How well do first-principles methods describe Nd4Ge3S12 (R3c)?

Density. Calculations give 4.49 g/cm³ with r2SCAN meta-GGA. Measurements give 4.59 g/cm³ (rhombohedral, hexagonal axes, calculated from X-ray cell).